Computed values

| formula | space group | case | method | remark | vacuum work function [eV] |
|---|---|---|---|---|---|
| ZrSeTe | - | bismuth-on-tellurium substitution in a sheet, under -2% of biaxial strain in its plane, 14.3% Bi | PBE | doubtful | 4.91 |
| TiSnS4 | P2/m | sheet, 1 layer | PBE+D3(BJ) | doubtful | 6.30 |